Computed values

| compound | space group | case | functional | remark | work function [eV] |
|---|---|---|---|---|---|
| Mo3CoNi2Si3 | Imm2 | (010) surface, 4.0 Å film | HSE06 | - | 4.75 |
| Hf5In3 | P4/mmm | (110) surface, 6.5 Å film | GGA-PBEsol | - | 4.01 |
| BaZn2AlSn | I4mm | (100) surface, 9.2 Å film | GGA-PBEsol | - | 3.60 |
| Sc6Au5Ag | Cmmm | (010) surface, 14.3 Å film | r2SCAN+SOC | - | 3.69 |
| ScVFe2 | P4/mmm | (110) surface, 10.3 Å film | vdW-DF3-opt2 | - | 4.31 |
| Ta2NbW5 | I4/mmm | (100) surface, 11.3 Å film | r2SCAN+SOC | - | 4.80 |
| FeIr₂Ni₈ | #12 | (110) surface, film 3.4 angstroms in thickness | HISS | doubtful | 4.42 |
| CoPtCu₄ | #164 | (101̄0) surface, film 9.0 angstroms in thickness | GGA-PBEsol | - | 4.89 |
| Ir2Rh | Immm | (001) surface, 4.0 Å film | HISS | - | 4.19 |
| ScAuIn | - | film, in (112̄0) orientation,, with a thickness of about 9 Å | HSE06 | - | 4.44 |
| rock-salt CrN | Fm-3m | (001) surface, 6.1 Å film | PBEsol+SOC | not the ground state | 3.81 |
| Ti₂InN MAX phase | - | (112̄0) surface, film 6.1 angstroms in thickness | r²SCAN | - | 3.47 |